Computed values

Formula; Method; Remark; Adatom migration barrier for hopping in the most favourable direction [eV]; Second-lowest directional hopping barrier for surface diffusion [eV]
a single Na adatom on bare GaN(10-10); DFT-PBEsol; the same calculation in r2SCAN+rVV10 missed its lab check on barriers; 0.099; 0.830